Computed values

Calculations on Sc₃AlO (Pm3̄m) (constrained to the Sc₃GaO lattice) with PBEsol yield a calculated band gap of 0.0 eV.